{"formula": "trigonal Mg3H4Se5", "sg": "No. 164", "case": "neutral H_i, vs. pure elements, 36 atoms/cell", "xc": "PET-OMat-S+D3(BJ) (machine-learned potential)", "formation energy [eV]": 0.4}
{"formula": "alpha-cadmium(II) sulfate (100) surface", "case": "13.2-Å-thick slab", "xc": "MACE-MPA-0 (machine-learned potential)", "E_surf [J/m2]": 0.4}
{"formula": "ZnTe", "sg": "F-43m", "observed": "shear modulus = 23.5 GPa, Young's modulus = 61.1 GPa, C11 = 72.2 GPa (cubic), C12 = 40.9 GPa (cubic), C44 = 31.15 GPa (cubic, single crystal, 298 K, constant E), Poisson's ratio = 0.3", "xc": "bond-order (force field)", "GH [GPa]": 21.03, "Young's modulus (Voigt–Reuss–Hill average) [GPa]": 56.32, "elastic stiffness constant C11 [GPa]": 78.28, "elastic stiffness constant C12 [GPa]": 48.35, "elastic stiffness constant C44 [GPa]": 26.42, "Poisson's ratio from the Hill-averaged bulk and shear moduli": 0.339}
{"formula": "rhombohedral In2GaAl2P5", "sg": "No. 160", "xc": "r2SCAN+SOC", "hole conductivity effective mass (directional harmonic mean) [mₑ]": 0.292}
{"formula": "orthorhombic Ge3SiO8", "sg": "No. 65", "case": "Sb_Si, 1 of 4 replaced", "xc": "AM05", "calculated largest gap near EF [eV]": 1.233, "calculated gap between the highest occupied and lowest unoccupied levels [eV]": 0.000}
{"formula": "hexagonal potassium phosphide", "sg": "No. 194", "xc": "PET-OMat-S (machine-learned potential)", "volume per atom [Å³ per atom]": 36}
{"formula": "CdZnO2", "sg": "R3m", "case": "neutral O vacancy (next to 1 Cd and 3 Zn), 28-atom cell", "xc": "GGA-PBE", "calculated largest gap near EF [eV]": 0.756, "calculated gap between the highest occupied and lowest unoccupied levels [eV]": 0.756}
{"formula": "cubic FePtNi6", "sg": "No. 225", "case": "Au_Pt, 1 of 4 replaced", "xc": "GGA-PBEsol", "substitution energy [eV]": 0.7}
{"formula": "orthorhombic ZrTiSi2", "sg": "No. 31", "xc": "PW91", "DOS near EF (about ±0.2 eV) [states/eV per atom]": 0.299}
{"formula": "molybdenum (111) surface", "case": "4.5-Å-thick slab", "xc": "GGA-PBEsol", "remark": "doubtful", "DOS near EF (about ±0.2 eV) [states/eV per atom]": 0.644}
{"formula": "NaH", "sg": "Fm-3m", "case": "(001) surface, 7.2 Å film", "xc": "WC", "electron affinity χ [eV]": 0.9}
{"formula": "wurtzite germanium carbide (10-10) surface", "sg": "No. 186", "case": "d_slab = 16.9 Å, hydrogen termination", "xc": "revPBE+D3(BJ)", "electron affinity χ [eV]": 1.5}